First-principles data

Crystal & Symmetry & Method & Result \\
\hline
C₃Ti₂Zr₂ & C2/m & r2SCAN meta-GGA & average on-site force constant of Zr 252 N/m; average on-site force constant of Ti 249 N/m; average on-site force constant of C 216 N/m \\
double perovskite barium nickel tungstate & - & r2SCAN+U & average on-site force constant of Ba 121 N/m; average on-site force constant of Ni 148 N/m; average on-site force constant of W 617 N/m; average on-site force constant of O 193 N/m \\
Cr₃Cu₂HfS₈ & Pmna & r2SCAN meta-GGA & average on-site force constant of Cu 87 N/m; average on-site force constant of Cr 167 N/m; average on-site force constant of Hf 162 N/m; average on-site force constant of S 152 N/m \\
manganese(II) dicyanamide (MnC₄N₆) & P4₂/mnm & r2SCAN meta-GGA & average on-site force constant of Mn 116 N/m; average on-site force constant of C 942 N/m; average on-site force constant of N 628 N/m \\
half-Heusler MnNiSb & F-43m & r2SCAN meta-GGA & average on-site force constant of Mn 100 N/m; average on-site force constant of Ni 143 N/m; average on-site force constant of Sb 161 N/m \\
MnO₃Rb₃ & P2₁/c & r2SCAN+U & average on-site force constant of Rb 47 N/m; average on-site force constant of Mn 314 N/m; average on-site force constant of O 131 N/m \\
AgAl₃As₂Te₂ & P-4m2 & r2SCAN+rVV10 & average on-site force constant of Ag 58 N/m; average on-site force constant of Al 149 N/m; average on-site force constant of As 164 N/m; average on-site force constant of Te 127 N/m \\
LaMnOSb & P4/nmm & r2SCAN meta-GGA & average on-site force constant of La 153 N/m; average on-site force constant of Mn 95 N/m; average on-site force constant of Sb 114 N/m; average on-site force constant of O 115 N/m \\
type-d potassium copper trifluoride & - & r2SCAN meta-GGA & average on-site force constant of K 38 N/m; average on-site force constant of Cu 246 N/m; average on-site force constant of F 92 N/m \\
InNa₅S₄ & P2₁/m & r2SCAN meta-GGA & average on-site force constant of Na 38 N/m; average on-site force constant of In 166 N/m; average on-site force constant of S 89 N/m \\
molybdic oxide (MoO₃) & P6₃/m & r2SCAN meta-GGA & average on-site force constant of Mo 798 N/m; average on-site force constant of O 284 N/m \\
Ga₂O₇V₂ & C2/c & r2SCAN+U & average on-site force constant of Ga 296 N/m; average on-site force constant of V 485 N/m; average on-site force constant of O 234 N/m \\
lithium metaplumbate (Li₂PbO₃) & C2/c & r2SCAN meta-GGA & average on-site force constant of Li 38 N/m; average on-site force constant of Pb 367 N/m; average on-site force constant of O 141 N/m \\
ScMn6Ge6 & P6/mmm & r2SCAN meta-GGA & average on-site force constant of Sc 113 N/m; average on-site force constant of Mn 190 N/m; average on-site force constant of Ge 138 N/m \\
Tl2GeS3 & P-1 & r2SCAN+rVV10 & average on-site force constant of Tl 26 N/m; average on-site force constant of Ge 260 N/m; average on-site force constant of S 114 N/m \\
O₃PbTc & Fd-3m & r2SCAN meta-GGA & average on-site force constant of Pb 54 N/m; average on-site force constant of Tc 458 N/m; average on-site force constant of O 173 N/m \\